ScTe$_3$ (Cmcm)
functional: DFT (LDA)
remark: doubtful: it includes the strain energy of another functional's geometry
energy of formation: -0.7 eV per atom

Nb$_2$MnPd (P4/mmm)
functional: DFT-PBEsol
energy of formation: -0.2 eV per atom